DFT results

| Compound | Space group | Theory | net spin moment [Bohr magnetons per atom] |
|---|---|---|---|
| ScZnO | P4/nmm | r2SCAN meta-GGA | 0.0 |